crystal, symmetry, case, method, result
Be3 P2, "I4̄2d, #122", -, r2SCAN, total magnetic moment per atom 0.00 μ_B/atom
La1 Zn2, "Imma, #74", -, r2SCAN, total magnetic moment per atom 0.00 μ_B/atom
Ir2 Re1, "P6₃/mmc, #194", (0001) surface plane, r2SCAN+rVV10, surface formation energy 2.44 J/m^2
In11 Li4 Sb1, "I4/mmm, #139", -, r2SCAN+rVV10, total magnetic moment per atom 0.00 μ_B/atom
Ge3 Sc1, "Pm3̄m, #221", (100) surface plane, r2SCAN, surface formation energy 0.44 J/m^2
Cd5 Nb3 Ti2, "Amm2, #38", -, r2SCAN, formation energy from the elements 0.01 eV atom⁻¹
Mg5 Si3, "P6₃/mcm, #193", -, r2SCAN, theoretical density 2.21 g/cm^3; formation energy ΔEcp relative to the most competing phases 175 meV atom⁻¹; E_coh 2.84 eV atom⁻¹; DOS at EF 0.27 per eV per atom
Ir1 Ni5, "C2/m, #12", -, r2SCAN, total magnetic moment per atom 0.81 μ_B/atom
Cu3 S2 Tl1, "P3̄m1, #164", "temperature: 900, bands: hse06, carriers: holes, doping: 19", perturbation theory (r2SCAN), high-frequency dielectric constant used as input to AMSET 7.4
Ba1 Hf2 K3 O12 W2, "P4̄m2, #115", -, r2SCAN, total magnetic moment per atom 0.00 μ_B/atom
Al1 N1 Sc2, "P6₃/mmc, #194", -, r2SCAN, incompressibility 113 GPa
CsZnAl2As3, P42/mmc, temperature: 300, "Boltzmann equation in PET-MAD, on a structure that the potential relaxed and DFT didn't", "coherence fraction κC/κL at room temperature (MLIP, BTE) 2.13 %; τ_4ph⁻¹/τ_tot⁻¹ for heat-carrying phonons at room temperature (machine-learned potential, Boltzmann equation) 9.1 %; Λ50 at room temperature (phonon BTE, MLIP) 89.0 nm; lattice thermal conductivity along the a axis at room temperature from the Boltzmann transport equation with a machine learning interatomic potential 5.64 W/m-K; κL along b at room temperature (BTE, MLIP) 5.64 W/m-K; c-axis κ_lat at room temperature from Boltzmann transport with a machine-learned force field 6.03 W/m-K"
Al1 Pt6 Sn1, "Fm3̄m, #225", (111) surface plane, r2SCAN, surface formation energy 1.61 J/m^2
Sr2TaO4, I4/mmm, -, r2SCAN, maximum local moment m_max 0.22 μB; Js 0.00 T; magnitude of the spin polarization at the Fermi level 0.00 %; energy by which FM order is favored over the best competing order -16 meV per magnetic atom
O9 Ti5, "C2/m, #12", -, PBEsol, total magnetic moment per atom 0.00 μ_B/atom
ordered GeAs₁.₅P₀.₅, "Cm, #8", "temperature: 900, bands: hse06, carriers: holes, doping: 19", r2SCAN's bands fitted to HSE06's (with spin-orbit coupling), Eg used (HSE06+SOC) 1.63 eV
Mn1 O4 Pb2, "P4₂/mbc, #135", -, r2SCAN+U, total magnetic moment per atom 0.00 μ_B/atom
Zn2Ga3N4, Pbam, -, r2SCAN, formation energy from the elements -0.37 eV atom⁻¹
La1 N1 O1 Zn1, "R3m, #160", -, HSE06, average volume per atom 19.0 Å^3/atom
Ni11O12, P3112, temperature: 300, Boltzmann equation in r2SCAN+U, mean relative phonon linewidth at room temperature (r2SCAN+U) 1.6 %
ordered Mg₂.₅Zn₀.₅Ga, "I4/mcm, #140", (411) surface plane, r2SCAN, work function φ 3.73 eV
ordered K₀.₂₅Na₀.₇₅Si₂, "P6/mmm, #191", -, "r2SCAN, from the optical spectrum", conduction-electron plasma energy 4.95 eV
B2 C4 W5, "P6₃/mmc, #194", (112̄0) surface plane, r2SCAN, work function φ 4.62 eV
O8 Si1 Te2, "P1̄, #2", (114̄) surface plane, r2SCAN, surface formation energy 1.35 J/m^2
Ga1 Sn1 Sr1, "P6₃/mmc, #194", -, r2SCAN, theoretical density 5.38 g/cm^3; E_coh 3.27 eV atom⁻¹; DOS at EF 0.171 per eV per atom
LaNiGa2, I41/amd, -, r2SCAN, total magnetic moment per atom 0.00 μ_B/atom
Co1 La1 O6 Pb1 Ru1, "Pc, #7", -, HSE06, computed direct band gap 1.77 eV
Al17 Cu12, "I4̄3m, #217", "wavelength: 1240, thickness: 10", "r2SCAN, for the best-conducting or the mean polarisation", first plasmon energy Ep (best-conducting or mean polarisation) 16.75 eV
Pb1 Se2 Sn2 Te1, "Pnma, #62", "temperature: 600, bands: hse06, carriers: electrons, doping: 19", "strained cells' levels (r2SCAN, without spin-orbit coupling)", deformation potential constant E1 for electrons 3.5 eV
Rb4Cu2HgO4, P21/c, -, Boltzmann equation in r2SCAN+U, average phonon linewidth-to-frequency ratio at room temperature from the Boltzmann transport equation with r2SCAN+U 8.10 %
Fe1 Nb1 O8 Ti2, "Amm2, #38", -, r2SCAN+U, average volume per atom 10.8 Å^3/atom
Se5 Sn2 Y5, "I4/mmm, #139", -, r2SCAN, theoretical density 5.93 g/cm^3; formation energy ΔEcp relative to the most competing phases 32 meV atom⁻¹; E_coh 5.06 eV atom⁻¹; DOS at EF 0.27 per eV per atom